DFT results

crystal & space group & system & theory & result \\
\hline
In3BN2P2 & P3m1 & -1.2% biaxial strain in the (0001) plane & TPSS & N(E) within ~0.2 eV of E$_F$ 0.104 states/eV per atom \\
SnZrS$_2$Te$_2$ & P-3m1 & - & r2SCAN+D3(BJ) & N(E) within ~0.2 eV of E$_F$ 0.186 states/eV per atom \\
TaHfC$_2$ & R-3m & -3% biaxial strain in the (10-10) plane & WC & N(E) within ~0.2 eV of E$_F$ 0.267 states/eV per atom; ⟨v$_F$⟩ 7.413 10⁵ m/s \\
PtRh$_5$Co$_2$ & I4/mmm & - & DFT (r2SCAN) & N(E) within ~0.2 eV of E$_F$ 0.905 states/eV per atom; spin polarization near the Fermi level -31.20 %; highest spin moment of any atom 2.187 μB \\
MoMn$_2$N & P-6m2 & - & DFT (LDA) & N(E) within ~0.2 eV of E$_F$ 1.023 states/eV per atom; ⟨v$_F$⟩ 2.125 10⁵ m/s; spin polarization near the Fermi level -3.82 %; highest spin moment of any atom 0.170 μB \\
B2 LuZn & Pm-3m & - & rev-vdW-DF2 & N(E) within ~0.2 eV of E$_F$ 0.872 states/eV per atom; ⟨v$_F$⟩ 4.015 10⁵ m/s \\
Ir4AgCu & Amm2 & -2.4% uniaxial strain along [010] & HISS+SOC & N(E) within ~0.2 eV of E$_F$ 0.533 states/eV per atom \\
Ta$_2$Ge$_3$ & C2/m & - & DFT (PBEsol) & N(E) within ~0.2 eV of E$_F$ 0.304 states/eV per atom \\
Mo$_2$Ti & Fd-3m & - & AM05 & N(E) within ~0.2 eV of E$_F$ 0.572 states/eV per atom \\
Ir$_3$Se$_2$Te$_4$ & C2/m & +0.75% uniaxial strain along [100] & hybrid DFT (HSE06) & N(E) within ~0.2 eV of E$_F$ 0.146 states/eV per atom \\
ZnCoZr$_2$ & P4/mmm & on the lattice of Ti2CoZn & vdW-DF & N(E) within ~0.2 eV of E$_F$ 0.778 states/eV per atom; ⟨v$_F$⟩ 3.272 10⁵ m/s \\
Ti3Sn & Pm-3m & -1.2% biaxial strain in the (110) plane & DFT (LDA) & N(E) within ~0.2 eV of E$_F$ 1.430 states/eV per atom; ΔE vs. the undeformed cell 3.674 meV per atom; mean in-plane normal stress in the tension-positive convention -2.944 GPa \\
Ga$_4$V$_5$ & I4/mmm & on the lattice of V5Al4 & DFT (PBEsol) & N(E) within ~0.2 eV of E$_F$ 0.533 states/eV per atom \\
IrRuMoO$_6$ & P3m1 & - & DFT (LDA) & N(E) within ~0.2 eV of E$_F$ 0.364 states/eV per atom; spin polarization near the Fermi level -24.60 %; highest spin moment of any atom 1.529 μB \\
MoPSb & Cmc2$_1$ & -2.4% biaxial strain in the (100) plane, other dimensions held & DFT (PBEsol) & N(E) within ~0.2 eV of E$_F$ 0.224 states/eV per atom; ΔE vs. the undeformed cell 25.30 meV per atom; mean in-plane normal stress in the tension-positive convention -10.06 GPa \\
WVB$_4$ & Pmmm & -2% uniaxial strain along [100] & DFT (LDA) & N(E) within ~0.2 eV of E$_F$ 0.466 states/eV per atom \\